B3PW91 run on ordered BeHg₀.₅Zn₀.₅Se₂ (P3m1) finished: calculated direct band gap = 1.793 eV
HSE06 run on rhombohedral perovskite cesium germanium tribromide finished: calculated direct band gap = 2.129 eV
HSE06 run on germanium carbide (P4₂/mnm) finished: calculated direct band gap = 3.241 eV
DD-RSH-CAM run on Cu2B2S3Se (C2) finished: calculated direct band gap = 2.932 eV